First-principles data

Within RPBE//r²SCAN+rVV10, the ligand transfer F* + BCl3 → Cl* + BFCl2, which hands Cl to a top Ga atom (originally bonded to 3 F and 2 O) on fluorinated β-Ga₂O₃(010) with 11.6×10¹⁴ F/cm² (in-plane supercell area: 1.37 nm2) (remark: not checked against measurements; the ligand ends on another atom; the surface is metastable, as it has a lower form) is found to have an energy of the separated products relative to the most strongly bound state found of -0.38 eV.
Within r²SCAN+rVV10//rev-vdW-DF2, the reaction NiCp(NO)* → Ni(NO)* + (Cp)* on Al-terminated Ni2Al3(10-11) (remark: this method puts whole depositions too far uphill; a ligand is bound by another atom than usual) is found to have a ΔEr (each adsorbed species calculated separately) of -0.41 eV.
Within optB88-vdW//rev-vdW-DF2, the reaction SiBrCl3* → SiBrCl2* + Cl* on Si-terminated ZrSi2(021) (axes c < a < b) (remark: not checked against measurements) is found to have a ΔEr (each adsorbed species calculated separately) of -1.63 eV.
the cleavage of adsorbed SiH₂I₂ to adsorbed SiHI₂ plus adsorbed H on Ru/Si-terminated CsCl-type RuSi(110) precovered to 3.1 PF₃ per nm² (periodic surface cell of 0.97 square nanometres) was studied in rev-vdW-DF2 (remark: not checked against measurements; it may split as it lands), where its ΔEr (each adsorbed species calculated separately) equals -0.90 eV.